Simulation summary

| Crystal | Symmetry | Case | Functional | Remark | Result |
|---|---|---|---|---|---|
| tetragonal Co2Cu5 | I4/mmm | (110) face, 8.8 Å thin film | vdW-DF-cx | - | average DOS within approximately ±0.2 eV of the Fermi level 0.706 states/eV per atom; near-EF spin polarization -49.77 %; highest spin moment of any atom 1.799 Bohr magnetons |
| tetragonal Na2BeGeSe4 | I-4 | Bi at the Ge position, 1 in every 4 substituted | hybrid DFT (HSE06) | doubtful: it includes the strain energy of another functional's geometry | substitution energy E_sub 1.4 eV |
| KOsF6 | R-3 | (11-20) surface, 7.5 Å film | DFT (r2SCAN) | - | ionization potential (IP) 8.0 eV |
| hexagonal CaAuP | P6_3/mmc | (11-20) face, 4.2 Å thin film | DFT (PBEsol) | - | E_vac − E_CBM 3.4 eV |
| Ga2V2O7 | C2/m | (010) surface, 4.3 Å film | PBEsol+SOC | - | magnetization M 0.2 Bohr magnetons per atom |
| BaSc2Pt2 | I4/mmm | neutral Sc-on-Ba antisite, 25-atom cell, from the pure elements | PET-MAD-S 1.6 (machine-learned potential) | - | E_form 0.9 eV |
| tetragonal La2Rh4CuSn3 | P-4m2 | - | hybrid DFT (HSE06) | - | average DOS within approximately ±0.4 eV of the Fermi level 0.461 states/eV per atom |
| orthorhombic MgVO3 | Cmcm | (110) face, 9.3 Å thin film | DFT (LDA) | doubtful: it includes the strain energy of another functional's geometry | E_surf 1.5 J/m^2 |
| rhombohedral Nb3W | R-3m | (0001) face, 3.7 Å thin film | hybrid DFT (HSE06) | - | work function 3.7 eV |
| trigonal dititanium nitride | P-31m | (11-20) face, 10.2 Å thin film | hybrid DFT (HSE06) | doubtful: it includes the strain energy of another functional's geometry | E_surf 2.7 J/m^2 |
| trigonal VTaCSe2 | P3m1 | two-dimensional (2D) nanosheet, thickness of 2 layers | r²SCAN+rVV10 | doubtful | work function 4.9 eV |
| La3Ga6Si5Ge | R3 | - | DFT (r2SCAN) | - | ρ 5.276 g/cm³; mean NN distance 2.633 Å; cell parameter a 7.484 Å; c-axis lattice parameter 20.40 Å; mean bond length at the Ge site for 4-fold coordination 2.574 Å; mean bond length at the Si site for 4-fold coordination 2.522 Å |
| tetragonal CeRuSi3 | I4mm | - | DFT (r2SCAN) | - | average DOS within approximately ±0.4 eV of the Fermi level 1.250 states/eV per atom |
| orthorhombic Sc5BiTe4 | Immm | (010) face, 8.8 Å thin film | EV93 | - | work function 2.8 eV |
| rhombohedral Hf4C3S | R-3m | neutral antisite C on the S sublattice, 32-site supercell, all Δμ = 0 relative to the elemental phases | SevenNet-0 (machine-learned potential) | - | E_form 2.5 eV |
| orthorhombic AgHgSI | Pmma | Br at the I position (6-fold site), 1 in every 8 substituted | hybrid DFT (HSE06) | - | calculated maximum bandgap in the neighbourhood of the Fermi energy 2.289 eV; calculated occupied-unoccupied gap 2.289 eV |
| trigonal lutetium oxyselenide | P-3m1 | (11-20) face, 7.4 Å thin film | DFT (PBEsol) | - | calculated band gap Eg 1.9 eV |
| trigonal germanium monotelluride | P3m1 | two-dimensional (2D) nanosheet, thickness of 3 layers | HSE03+SOC | - | calculated smallest valence-to-conduction band gap at the same k-point 1.141 eV |
| FeCo7 | P-6m2 | - | DFT (PBEsol) | - | B0 227 GPa |
| orthorhombic TaMo7Ga4C4 | Aem2 | dopants far apart | DFT (r2SCAN) | - | average DOS within approximately ±0.4 eV of the Fermi level 0.545 states/eV per atom; E(pair) − E(isolated defects) 0.013 eV |
| cubic RbKNaSb | F-43m | (110) face, 11.5 Å thin film | DFT (r2SCAN) | - | E_surf 0.3 J/m^2 |
| Au2Ag6Sb | - | (010) thin film, slab thickness of about 13 Å, surface indexed in the ordered cell | DFT (PBEsol) | - | average DOS within approximately ±0.2 eV of the Fermi level 0.325 states/eV per atom |
| Nb2W | I4/mmm | - | SG4 | - | average volume per atom 17 A^3/atom |
| Cu2InMnSe4 | I-42m | Co substituting for Mn, 1 in 4 | DFT (r2SCAN) | - | cell parameter a 5.711 Å; c-axis lattice parameter 11.36 Å; doped-site bond distance d_avg, averaged over the 4 nearest neighbours 2.393 Å; per-atom volume change ΔV/V0 -1.009 % |
| orthorhombic Rh2PtCuAl8 | C222 | Pd at the Cu position, 1 in every 4 substituted | BEEF-vdW | - | average DOS within approximately ±0.4 eV of the Fermi level 0.404 states/eV per atom |
| PdCoO2 delafossite | - | B at the Co position, 1 in every 7 substituted | DFT (r2SCAN) | - | cell parameter a 2.802 Å; c-axis lattice parameter 17.91 Å; doped-site bond distance d_avg, averaged over the 6 nearest neighbours 1.972 Å; per-atom volume change ΔV/V0 -0.790 % |
| monoclinic Al10As5P3Sb2 | Pm | - | DFT (PBEsol) | - | average DOS within approximately ±0.4 eV of the Fermi level 0.313 states/eV per atom; energy of mixing ΔE_mix (reference states: Al5As4Sb and Al5P4Sb, both in space group R-3m) 7.634 meV/atom |
| tetragonal LaPd7As2 | I4/mmm | - | hybrid DFT (HSE06) | - | calculated band gap Eg 0.0 eV |
| monoclinic YClBr2 | C2/m | - | PET-OMat-S+D3(BJ) (machine-learned potential) | - | Hill-averaged shear modulus GH 5.45 GPa; E_Hill 13.97 GPa; νH 0.282 |
| trigonal SrRhCoO6 | P312 | neutral native O interstitial, 27 atoms/cell | DFT (r2SCAN) | - | largest displacement of a host atom 0.760 Å |
| MgLa2Cu3Zn4 | P-4m2 | neutral Cu-on-Zn antisite (site 1 of 3), 40-atom cell, from the pure elements | hybrid DFT (HSE06) | doubtful: it includes the strain energy of another functional's geometry | E_form 0.3 eV |
| orthorhombic Ga2AlPAs2 | Imm2 | (010) face, 7.9 Å thin film | DFT (PBEsol) | - | calculated smallest valence-to-conduction band gap at the same k-point 1.358 eV |